C$_{18}$H$_{22}$N$_{8}$O$_{2}$S$_{2}$ [P-1, no. 2] was studied in hybrid DFT (HSE06), where its calculated band gap equals 4.19 eV.